Task: estimate the HSE12 result for LaYGaAl [#216].
Answer: cell volume per atom 25 Å³/atom